Simulation summary

Pb6Cd4Se4TeS5 (Pm), -1.5% uniaxial strain along [100]; HSE06; distance from Cd to its farthest first-shell neighbor 3.002 Å
CuAuSn (No. 139), under biaxial strain of +1% in the (001) plane; r2SCAN+SOC; mean atomic volume 18 A^3/atom
Cu2CaGeS2Te2 (No. 1); r2SCAN; calculated band gap 1.0 eV
RbCdInCl6 (No. 149); r2SCAN; electron band mass 0.66 m_e
C23H6F10O2S2 (No. 2), under 1 GPa; rVV10 (remark: doubtful); electron band mass 5.88 m_e
MoRu (No. 221); r2SCAN; mean atomic volume 15 A^3/atom
BaZn (No. 62); r2SCAN (remark: doubtful: it includes the strain energy of another functional's geometry); formation energy per atom -0.2 eV/atom
α-B2O3 (P3121), started as P31; PBEsol; ΔE relative to P3121 0.01 meV atom⁻¹